DFT results

ErIr₂Si (erbium iridium silicide) [I4₁/amd], spin-paired calculation | PBE | formation energy: -1.01 eV per atom